We ran DFT (r2SCAN) on Cs3B6H12Se4Br (space group P63mc) and found that its magnitude of e²qQ/h at the Br site is 0.415 MHz and its highest ν_NQR(Br) is 0.207 MHz.

We ran DFT (r2SCAN) on SrIrGa (space group C2/m) and found that its magnitude of e²qQ/h at the Ga site is 24.7 MHz and its highest ν_NQR(Ga) is 13.3 MHz.

When Ba2PdGe (space group Amm2) is calculated with DFT (r2SCAN), the magnitude of e²qQ/h at the Ge site is 14.2 MHz and the highest ν_NQR(Ge) is 2.33 MHz.

When CsScIn2I6 (space group R3) is calculated with r²SCAN+rVV10, the magnitude of e²qQ/h at the Sc site is 1.12 MHz and the highest ν_NQR(Sc) is 0.240 MHz.

When La4GeSbN (space group Cmcm) is calculated with r²SCAN+rVV10, the magnitude of e²qQ/h at the Sb site is 82.7 MHz, the highest ν_NQR(Sb) is 23.3 MHz, the electric field gradient (EFG) V_zz at nitrogen nuclei is 3.73 ×10²¹ V/m², the η_Q(N) is 0.03, the magnitude of e²qQ/h at the N site is 1.84 MHz and the highest ν_NQR(N) is 1.40 MHz.

When Hf2TiNi2 (space group Immm) is calculated with DFT (r2SCAN), the magnitude of e²qQ/h at the Ti site is 12.3 MHz, the highest ν_NQR(Ti) is 2.62 MHz, the electric field gradient (EFG) V_zz at nickel nuclei is 6.71 ×10²¹ V/m², the η_Q(Ni) is 0.36, the magnitude of e²qQ/h at the Ni site is 26.3 MHz and the highest ν_NQR(Ni) is 13.4 MHz.

We ran DFT (r2SCAN) on Zr2CoGe (space group Pmn21) and found that its magnitude of e²qQ/h at the Ge site is 16.5 MHz and its highest ν_NQR(Ge) is 2.58 MHz.

We ran DFT (r2SCAN) on NbCuGe (space group P4/nmm) and found that its magnitude of e²qQ/h at the Cu site is 5.42 MHz, its highest ν_NQR(Cu) is 2.71 MHz, its electric field gradient (EFG) V_zz at germanium nuclei is 1.05 ×10²¹ V/m², its η_Q(Ge) is 0.00, its magnitude of e²qQ/h at the Ge site is 4.96 MHz and its highest ν_NQR(Ge) is 0.827 MHz.